{"compound": "monoclinic C₃H₆S", "space_group": "No. 14", "method": "OFR2", "remark": "doubtful: it includes the strain energy of another functional's geometry", "ΔH_f [eV per atom]": -0.07}